Formula & Symmetry & Case & Theory & Result \\
\hline
Li$_{2}$B$_{4}$O$_{7}$ (lithium tetraborate) & I4$_{1}$cd & $\mathrm{F_{O}}$ center (site 3 of 4), on 1 of 28 sublattice sites & DFT (LDA) & net μ$_{spin}$ per cell 1 μ_B; highest spin moment of any atom 0.501 μ_B \\
ordered NbW$_{0.5}$Mo$_{0.5}$ & P4/mmm & - & BEEF-vdW & average DOS within approximately ±0.2 eV of the Fermi level 0.603 states/eV per atom; average Fermi velocity 7.284 10⁵ m/s \\
Y3Au2Ge4 & C2/m & (001) surface, 16.0 Å film & DFT-r2SCAN & electron work function 4.16 eV \\
BaPt2P & I41/amd & neutral Ba vacancy, 32-atom cell, from the pure elements & MACE-MPA-0 (machine-learned potential) & formation energy E$_{f}$ 3.53 eV \\